First-principles data

Compound; Space group; Functional; Mean distance from O to its 2 nearest neighbours [Å]; Mean distance from S to its 2 nearest neighbours [Å]
Ba3Sc2ZrSO8; C2/m, no. 12; r2SCAN; 2.106; 2.569